DFT results

Crystal & System & Theory & Remark & Result \\
\hline
O vacancy near where SiO$_{2}$ meets the (1-100) face of 4H-SiC & distance to interface 2 = 4.6 Å, in a-SiO$_{2}$, Si coordination number 2 & DFT-HSE06 & one site in one model & total spin magnetic moment (q = +1) 1 Bohr magnetons; d(Si–Si), shortest across the vacancy in the +1 charge state 5.97 Å; largest atomic Hirshfeld spin population, on Si, charge state +1 0.69 Bohr magnetons \\
bare, unpassivated (10-10) AlN & Al atom (in CH3AlCl; bonded to C and Cl, and to 2 N and Al of the surface) of reacted AlMe2Cl (split into CH3AlCl (on Al and N) and CH3 (on Al)), θ = 1.08 nm⁻² & r2SCAN+rVV10 & other products may be lower & d_Al-C 1.94 Å; d_Al-Cl 2.34 Å; shortest adsorbate–surface Al–N distance 1.93 Å; d$_{max}$(Al–N) to the surface 1.96 Å; distance from Al to the surface Al atom it is bonded to 2.50 Å; vertical offset Δz from the highest non-H atom of the pre-adsorption surface 1.4 Å \\